First-principles data

optB88-vdW//rev-vdW-DF2 predicts that Al(acac)(CH3)2 adsorbed on Rh(111) (acac: acetylacetonate) (remark: the same calculation in rev-vdW-DF2 missed its lab check on binding energies; a bond is so stretched that an adsorbate may be little more than its pieces; some starts fell apart, so it may be short-lived) has a harmonic ΔG_ads at 200 °C, 10 Pa of -0.48 eV, a harmonic ΔG_ads at 300 °C, 10 Pa of -0.14 eV and a harmonic ΔG_ads at 400 °C, 10 Pa of 0.20 eV. rev-vdW-DF2 predicts that the NO adsorbate on the N/Ti-terminated TiN(100) facet (remark: this method missed its lab check on binding energies) has a harmonic ΔG_ads at 200 °C, 10 Pa of -0.66 eV, a harmonic ΔG_ads at 300 °C, 10 Pa of -0.40 eV and a harmonic ΔG_ads at 400 °C, 10 Pa of -0.15 eV. optB88-vdW//rev-vdW-DF2 predicts that SiHCl3 adsorbed on Co/Si-terminated CoSi2(110) (remark: the same calculation in rev-vdW-DF2 missed its lab check on binding energies; some starts fell apart, so it may be short-lived) has a harmonic ΔG_ads at 200 °C, 10 Pa of 0.68 eV, a harmonic ΔG_ads at 300 °C, 10 Pa of 0.92 eV and a harmonic ΔG_ads at 400 °C, 10 Pa of 1.15 eV. optB88-vdW//rev-vdW-DF2 gives the H2O adsorbate on the Al/Co-terminated CoAl(110) facet (remark: the same calculation in rev-vdW-DF2 missed its lab check on binding energies) a harmonic ΔG_ads at 200 °C, 10 Pa of 0.60 eV, a harmonic ΔG_ads at 300 °C, 10 Pa of 0.81 eV and a harmonic ΔG_ads at 400 °C, 10 Pa of 1.01 eV. rev-vdW-DF2 predicts that the N2 adsorbate on the Co/Si-terminated CoSi(100) facet (remark: this method missed its lab check on binding energies) has a harmonic ΔG_ads at 200 °C, 10 Pa of 0.12 eV, a harmonic ΔG_ads at 300 °C, 10 Pa of 0.34 eV and a harmonic ΔG_ads at 400 °C, 10 Pa of 0.56 eV. rev-vdW-DF2 gives SiFI3/C54-TiSi2(111) (Si-terminated) (remark: this method missed its lab check on binding energies) a harmonic ΔG_ads at 200 °C, 10 Pa of 0.68 eV, a harmonic ΔG_ads at 300 °C, 10 Pa of 0.95 eV and a harmonic ΔG_ads at 400 °C, 10 Pa of 1.21 eV. optB88-vdW//rev-vdW-DF2 gives Al(dmap)(CH3)2 adsorbed on Cu(111) (dmap: 1-dimethylamino-2-propoxide) (remark: the same calculation in rev-vdW-DF2 missed its lab check on binding energies) a harmonic ΔG_ads at 200 °C, 10 Pa of 0.24 eV, a harmonic ΔG_ads at 300 °C, 10 Pa of 0.52 eV and a harmonic ΔG_ads at 400 °C, 10 Pa of 0.79 eV. RPBE//rev-vdW-DF2 gives Mo(111) with adsorbed Al(CH3)F2 (remark: the same calculation in rev-vdW-DF2 missed its lab check on binding energies) a harmonic ΔG_ads at 200 °C, 10 Pa of -0.76 eV, a harmonic ΔG_ads at 300 °C, 10 Pa of -0.48 eV and a harmonic ΔG_ads at 400 °C, 10 Pa of -0.20 eV.